* Ge5Te6 [C2/m], neutral H interstitial, 33-atom cell: HISS DOS near E_F (about ±0.4 eV) 0.318 states/eV per atom
* ordered Zr0.5Ti0.5Se2 [P2/m, No. 10], Mo at the Zr position, 1 of 4 replaced: rVV10 DOS near E_F (about ±0.4 eV) 0.346 states/eV per atom, spin polarisation of the electronic states near the Fermi level 23.94 %, total magnetization of the cell 2.296 Bohr magnetons, maximum spin magnetic moment on a single atom 1.411 Bohr magnetons
* Al4CuLa2Pd3 [P-4m2, No. 115], neutral Cu-on-Pd antisite (5-fold site), supercell of 30 atoms: PBEsol DOS near E_F (about ±0.4 eV) 0.715 states/eV per atom
* AgCl3Cs [I4/mmm, No. 139], K at the Cs position, 1 of 6 replaced: r2SCAN DOS near E_F (about ±0.4 eV) 0.221 states/eV per atom
* CoLa2Ru3 [R-3m, No. 166], neutral Ru-on-La antisite, supercell of 24 atoms: PBEsol DOS near E_F (about ±0.4 eV) 1.387 states/eV per atom, spin polarisation of the electronic states near the Fermi level -14.85 %, total magnetization of the cell 3.252 Bohr magnetons, maximum spin magnetic moment on a single atom 1.073 Bohr magnetons
* CrMnV3 [C2/c, No. 15], Cu at the Mn position, 1 of 6 replaced: r2SCAN DOS near E_F (about ±0.4 eV) 0.717 states/eV per atom
* HfMg3Zr12 [P4/mmm, No. 123], neutral Mg-on-Zr antisite (site 5 of 5), supercell of 32 atoms: PBEsol DOS near E_F (about ±0.4 eV) 1.115 states/eV per atom
* MoPd6Zn [P4/mmm, No. 123], neutral Mo-on-Zn antisite, supercell of 32 atoms: HSE06 DOS near E_F (about ±0.4 eV) 0.533 states/eV per atom
* Y2OsNiSi3Ge [Pm]: r2SCAN DOS near E_F (about ±0.4 eV) 0.433 states/eV per atom, mixing energy relative to Y2OsNiGe4 and Y2OsNiSi4 in the Amm2 structure -31.71 meV per atom
* Ga2YZn [P4/mmm, No. 123], neutral Zn-on-Y antisite, supercell of 32 atoms: r²SCAN+SOC DOS near E_F (about ±0.4 eV) 0.368 states/eV per atom
* Nb3V8Zr [P3m1, No. 156], neutral Nb-on-vanadium antisite (site 1 of 4), supercell of 36 atoms: HSE06 DOS near E_F (about ±0.4 eV) 0.924 states/eV per atom
* AlCuGa4 [I4/mcm, No. 140], In at the Ga position, 6.25% In-doped: PBEsol DOS near E_F (about ±0.4 eV) 0.315 states/eV per atom